Task: estimate the r2SCAN+U+rVV10 shifted to the HSE06 gap result for vanadium(II) bromide (P-3m1).
Answer: direct-transition absorption onset at α = 1 × 10⁴ cm⁻¹ 4.19 eV, computed optical absorption onset relative to E<sub>g</sub> 0.09 eV, direct-transition absorption onset at α = 10 × 10⁴ cm⁻¹ 5.37 eV, direct optical absorption coefficient α at λ = 589 nm 0.00 per μm and maximum theoretical PV efficiency for a 0.5-micrometer-thick absorber (direct absorption only) 0.0 %

Task: estimate the r2SCAN+rVV10 result for TlRb<sub>2</sub>As (P2<sub>1</sub>/m).
Answer: E<sub>f</sub> -0.4 eV per atom

Q: What does r2SCAN+U give for ZnCoRhO4 (Imma)?
A: The E<sub>f</sub> is -1.3 eV per atom.

Q: What does r2SCAN meta-GGA give for the 119Sn nuclear gamma resonance (NGR) spectrum of SnNb<sub>3</sub>H<sub>2</sub> (Ama2)?
A: The δ(Sn) relative to CaSnO<sub>3</sub> or SnO<sub>2</sub> is 1.36 mm/s, the quadrupole splitting ΔE<sub>Q</sub> of Sn is -0.14 mm/s, the EFG V<sub>zz</sub> (Sn) is 1.68 ×10²¹ V/m² and the tin electric field gradient (EFG) asymmetry parameter is 0.16.

Q: What does r2SCAN meta-GGA give for Au<sub>2</sub>LaSb (Pmmn)?
A: The E<sub>f</sub> is -0.8 eV per atom.

Q: What does r2SCAN meta-GGA give for CrFe2GaN (C2/m)?
A: The magnitude of e²qQ/h at the N site is 0.829 MHz and the frequency of the uppermost N NQR line is 0.668 MHz.

Task: estimate the r2SCAN meta-GGA result for ScZr (Pmmn).
Answer: Re(ε) at 633 nm 0.61 and imaginary part of the dielectric function at 633 nm 24

Q: What does r2SCAN meta-GGA give for NiCo<sub>2</sub>Fe<sub>6</sub>Y<sub>3</sub> (R-3m)?
A: The unscreened plasma frequency is 3.28 eV, the Fermi-surface rms average of v<sub>F</sub> is 3.22 ×10⁵ m/s, the interconnect figure of merit ρλ is 17.3 ×10⁻¹⁶ Ω m², the lowest Drude plasma frequency is 3.20 eV, the ω<sub>p</sub>,max is 3.43 eV and the product of resistivity and electron mean free path along the most favourable axis is 17.0 ×10⁻¹⁶ Ω m².